First-principles data

Within r2SCAN+rVV10, monoclinic Mg(HF)2(BF4)2 [P21/c, no. 14] (orbitals: B F H Mg) is found to have a relative Mg-s weight at the valence band edge of the isolated layer of 0.0 %, a B s-projected share of the lowest unoccupied states of the isolated monolayer of 9 %, a relative B-p weight at the conduction band edge of the isolated layer of 0.0 %, a F s-projected share of the lowest unoccupied states of the isolated monolayer of 12 %, a relative F-p weight at the conduction band edge of the isolated layer of 3 % and a H s-projected share of the lowest unoccupied states of the isolated monolayer of 16 %.

orthorhombic Mg(BF4)(HF2) [Cmme, no. 67] (orbitals: B F H Mg) was studied in r2SCAN+rVV10, where its relative Mg-s weight at the valence band edge of the isolated layer equals 0.0 %, its B s-projected share of the lowest unoccupied states of the isolated monolayer equals 2 %, its relative B-p weight at the conduction band edge of the isolated layer equals 1 %, its F s-projected share of the lowest unoccupied states of the isolated monolayer equals 18 %, its relative F-p weight at the conduction band edge of the isolated layer equals 3 % and its H s-projected share of the lowest unoccupied states of the isolated monolayer equals 17 %.